Computed values

Compound & Symmetry & Functional & Average first-shell bond length around the K site [angstrom] \\
\hline
K4Pt2S2TeSe & Cm & DFT-PBEsol & 3.471 \\